Computed values

formula	space group	method	remark	formation energy [eV/atom]
V$_{3}$NbC$_{2}$N$_{2}$	Pmm2	PET-OMat-S (machine-learned potential)	-	-0.66
TaRuRhNi	Pmmm	HSE06	doubtful: it includes the strain energy of another functional's geometry	-0.47